First-principles data

According to r2SCAN, the 13 O atoms (those within 4 Å of the defect) at an O vacancy (charge 0; the missing O was bonded to 3 In; nearest metals In at 1.8 Å, In at 1.9 Å, In at 2.2 Å, Zn at 3.4 Å and Zn at 3.5 Å) in amorphous In-Zn mixed oxide with a molar In-to-Zn ratio of 5:1 (remark: not checked against measurements; a learned potential made the glass; it may ionize in a larger cell; includes a lasting rearrangement of the glass) has a mean O 1s binding energy shift in the initial-state approximation, relative to the same atoms without the defect of 0.04 eV.
According to r2SCAN, the 15 O atoms (those within 4 Å of the defect) at an O vacancy holding one H (charge -1; as H on metal; the missing O was bonded to 1 In and 2 Ga; nearest metals In at 1.8 Å, Ga at 2.0 Å, Ga at 2.2 Å, Ga at 3.3 Å and Ga at 3.5 Å) in amorphous In-Ga mixed oxide with a molar In-to-Ga ratio of 1:5 (remark: not checked against measurements; a learned potential made the glass; metals trap two of the electrons, and in HSE06 such forms are almost never as stable as charge +1; without the cell's charged background, about 0.2 eV higher per unit of positive charge) has a mean O 1s binding energy shift in the initial-state approximation, relative to the same atoms without the defect of 0.03 eV.